DFT results

compound & system & method & remark & transition level above valence band of amorphous Al2O3 (+2/0) [eV] \\
\hline
missing O atom near the interface of amorphous Al2O3 with amorphous SiO2 & z = 2.1 Å into amorphous Al2O3, with z = 0 at interface 1 & r²SCAN & one site in one model; an unsure charge correction; a lower structure may be missing; the same calculation in HSE06 missed its lab check & 2.96 \\